Simulation summary

formula	space group	method	mean density of states in a window of roughly ±0.4 eV centred on E_F [states/eV per atom]
Mg4LaZn8	C2/m	HSE	0.240